Simulation summary

BaGeF6(11-20) (R-3, rhombohedral), terminated by F over F and F, from the bulk band edges / r²SCAN / electron affinity χ: 2.5 eV
4H-SiC (P6_3mc, hexagonal), Cl-H pair (Cl(C)–H(i)) / r²SCAN / E_bind (Cl(C)••• + H(i)′ → (Cl(C)-H(i))••, energy cost of separating the pair): 2.37 eV / E_bind (Cl(C)•• + H(i)′ → (Cl(C)-H(i))•, energy cost of separating the pair): 1.91 eV / E_bind (Cl(C)• + H(i)′ → (Cl(C)-H(i))×, energy cost of separating the pair): 1.53 eV / E_bind (Cl(C)× + H(i)′ → (Cl(C)-H(i))′, energy cost of separating the pair): 1.04 eV
wurtzite ZnO (P63mc), vacancy of O next to interstitial H / HSE06 (remark: the atom fills the vacancy) / total spin moment for q = +1: 0 μB
Co2TmB2C(101) (I4/mmm, tetragonal), terminated by half a plane of Tm over Co / r²SCAN / average surface stress (f_xx + f_yy)/2 (positive in tension): 0.1 N/m
Pd4Mn(101) (I4/m, tetragonal), terminated by half a plane of Mn over Pd / r²SCAN / magnetic moment within the atomic spheres of the uppermost Mn atoms: 4.27 μB
CaSb2F8(110) (C2/m, monoclinic), terminated by F over F and Sb / r2SCAN+rVV10 / average surface stress (f_xx + f_yy)/2 (positive in tension): 0.1 N/m
SnSr2 (Pnma, orthorhombic), neutral Sn vacancy, Sn-rich / r²SCAN / E_f (unrelaxed): 3.35 eV / total magnetic moment change ΔM: 1.9 μB
HfSiO4 (I41/amd), Al on Si's site next to N on O's site / r²SCAN / metastable (+1/0) charge transition level above the VBM: 0.69 eV / metastable (0/-1) charge transition level above the VBM: 1.31 eV